Calculated properties

[r2SCAN] Ag4Al3 in Cm, (010)-oriented surface, 7.4 Å thick film: DOS within ~0.2 eV of EF = 0.297 states/eV per atom
[HSE12s+SOC] AuBi, film with its surfaces parallel to the (001) planes, ~12 Å thick, outermost Au replaced by Cu: DOS within ~0.2 eV of EF = 0.357 states/eV per atom
[HSE06] Nb5Ga3, film with its surfaces parallel to the (101) planes, slab thickness of about 11 Å: DOS within ~0.2 eV of EF = 0.620 states/eV per atom
[optB88-vdW] PdSn in P6_3/mmc, (10-10)-oriented surface, 3.5 Å thick film: DOS within ~0.2 eV of EF = 0.574 states/eV per atom
[HSE06] MgLa3Pt2AuIn2 in Amm2, (110)-oriented surface, 8.0 Å thick film: DOS within ~0.2 eV of EF = 0.553 states/eV per atom
[r2SCAN+D3(BJ)-ATM] TiMo3Ga2C2 in P3m1, (11-20)-oriented surface, 7.6 Å thick film: DOS within ~0.2 eV of EF = 0.604 states/eV per atom
[LDA] Ta2W3Si10 in C2/m, (001)-oriented surface, 10.2 Å thick film: DOS within ~0.2 eV of EF = 0.397 states/eV per atom
[rev-vdW-DF2] HfCrS2Te2 in P2/m, sheet, 1 layer: DOS within ~0.2 eV of EF = 0.391 states/eV per atom, spin polarization P close to the Fermi level = 55.41 %, largest atomic spin magnetic moment = 2.585 μB
[r2SCAN] Ti5Co7 in P-3m1, (10-10)-oriented surface, 4.1 Å thick film (remark: doubtful): DOS within ~0.2 eV of EF = 1.014 states/eV per atom, spin polarization P close to the Fermi level = -32.83 %, largest atomic spin magnetic moment = 1.754 μB
[WC] Mg4La2AuAg in Amm2, (110) surface, 6.0 Å film (remark: doubtful): DOS within ~0.2 eV of EF = 0.842 states/eV per atom
[HSE06] TaSe4 in P4/mcc, (110)-oriented surface, 16.7 Å thick film: DOS within ~0.2 eV of EF = 0.218 states/eV per atom
[LDA] Sc4InGaN2 in P-6m2, (11-20)-oriented surface, 8.0 Å thick film: DOS within ~0.2 eV of EF = 0.684 states/eV per atom
[HSE06] Ti2GeSi3 in Pmm2, (110)-oriented surface, 4.5 Å thick film: DOS within ~0.2 eV of EF = 0.345 states/eV per atom
[HSE06] Mg3Sc3Pd2Au in P-62m, (10-10)-oriented surface, 12.4 Å thick film: DOS within ~0.2 eV of EF = 0.660 states/eV per atom
[r2SCAN] Zr2Co2Sn in Cmmm, (100) surface, 7.8 Å film: DOS within ~0.2 eV of EF = 0.718 states/eV per atom
[PBEsol] Mg3Y3CuSi2 in P-62m, (10-10) surface, 18.5 Å film: DOS within ~0.2 eV of EF = 0.437 states/eV per atom